Compound, Space group, Functional, N_4d(EF) of Sr in states/(eV·Sr atom), N_5d(EF) of Au in states/(eV·Au atom), N_6s(EF) of Bi in states/(eV·Bi atom), N_6p(EF) of Bi in states/(eV·Bi atom)
Sr5Au2Bi, I4/mcm, r2SCAN, 0.50, 0.028, 0.005, 0.13